According to PET-OMat-S (machine-learned potential), Cd3Sb2 (Pn-3m) has a lowest optical-branch frequency at the BZ center (negative for an imaginary mode) of -37.80 1/cm. According to DFT (PBE), L10 NiZn (P4/mmm) (+1% uniaxial strain along [110], other dimensions held) has a lowest optical-branch frequency at the BZ center (negative for an imaginary mode) of 199.8 1/cm.